Calculated properties

MgCuAs [P4/nmm] / HSE06+SOC / undoped conductivity over relaxation time (300 K) 0.069 ×10¹⁸ per Ω m s / undoped conductivity over relaxation time (600 K) 1.1 ×10¹⁸ per Ω m s / undoped conductivity over relaxation time (900 K) 3.7 ×10¹⁸ per Ω m s
thortveitite-type magnesium pyroarsenate, hole-type charge carriers / HSE06+SOC / highest power factor over relaxation time (300 K) 13 ×10¹⁰ W/(m K² s) / highest power factor over relaxation time (600 K) 25 ×10¹⁰ W/(m K² s) / highest power factor over relaxation time (900 K) 29 ×10¹⁰ W/(m K² s)